First-principles data

According to r²SCAN, the complex of an interstitial N atom and a substitutional P_Ru defect in hexagonal Ru in P63/mmc (96-site supercell, pair distance 2.48 Å, no shared host neighbors, N coordinated to 5 Ru) has an off-center displacement of P of 0.56 angstrom.